a-SiO2 with a surface OH coverage of 4.1 per nm², reaction [C2H3O2]* + Ru(PhEt)(Et-chd) → [C2H3O2]Ru(PhEt)* + Et-chd (Ru(PhEt)(Et-chd) = (1-ethyl-1,4-cyclohexadiene)(ethylbenzene)ruthenium) at a full inhibitor layer of acetic acid (bound by AcOH + OH* → C2H3O2* + H2O; 3.4 per nm²), surface cell area 1.45 nm² by optB88-vdW//r²SCAN+rVV10 (remark: not checked against measurements; one patch of a glass that a learned potential made; the slab has a lower form) → net reaction energy with reactants and products at infinite separation 1.93 eV
dipolar dissociation (DD) channel e⁻ + MgF(OH) → [OH]⁻ + [MgF]⁺ + e⁻ (gas phase) by ωB97M-V//ωB97X-D3(BJ) (remark: not checked against measurements) → thermochemical onset at 0 K 10.71 eV
gaseous BH, name: boron monohydride by binary-encounter-Bethe (BEB) theory on Hartree-Fock orbitals with an ωB97M-V threshold (remark: not checked against measurements) → ionization rate constant K_iz for Maxwellian electrons at T_e = 2 eV 1.7e-16 m³/s, ionization rate constant K_iz for Maxwellian electrons at T_e = 3 eV 1.1e-15 m³/s, ionization rate constant K_iz for Maxwellian electrons at T_e = 5 eV 6e-15 m³/s, ionization rate constant K_iz for Maxwellian electrons at T_e = 10 eV 2.6e-14 m³/s
the reaction AlH2(CH3)* → AlH(CH3)* + H* on Al-terminated θ-CuAl2(001) by rev-vdW-DF2 → TS Al···H distance (bond cleavage) 2.39 Å, magnitude of the imaginary frequency at the transition state in the rigid-slab approximation 113 cm^-1, q_Bader(ads) at the TS -1.00 e, zero-point energy contribution to the forward activation barrier -0.05 eV
free-standing (0001) film of 4 cation layers cut from hexagonal (P-3m1) La2O3, Miller indices referred to a 3.9 × 3.9 × 6.1 Å cell, clean surface by LDA on r²SCAN+rVV10 geometries (remark: not checked against measurements) → surface energy σ (mean of both faces) 0.97 J m-2, energy relative to the bulk hexagonal (P-3m1) phase 402.9 meV per cation, absolute difference in E_vac between the top and bottom surfaces 0.00 eV
protolytic cleavage of a ligand from IrF6 by CH3CH(CH3)OH yielding Ir(CH3CH(CH3)O)F5 and HF in the gas phase by PBE0-D3(BJ)//ωB97X-D3(BJ) (remark: the same calculation in ωB97M-V missed its lab check on activation energies; strong spin-orbit coupling is left out) → ΔH‡(298 K) from separated reactants on the quartet surface 100.6 kJ mol⁻¹
cubic boron arsenide [F-43m], point defect Cl_As by r²SCAN → chlorine Bader net charge at a total defect charge of +2 -0.51 e, chlorine Bader net charge at a total defect charge of +1 -0.61 e
a-InZnO (In:Zn = 1:1), In atom (bonded to 5 O at 2.09 to 2.22 Å), melt-quench model no. 1, without defects by r²SCAN (remark: such values missed their lab check, which had only other elements; a learned potential made the glass; the sign means little, as η is near 1) → nuclear quadrupole interaction constant C_Q(¹¹⁵In) -177 MHz, electric-field-gradient (EFG) asymmetry η 0.93